Calculated properties

the (100) AuAsTe surface in C2/m, monoclinic (11.8 Å thin film) was studied in DFT (PBEsol), where its surface formation energy equals 0.32 J/m^2.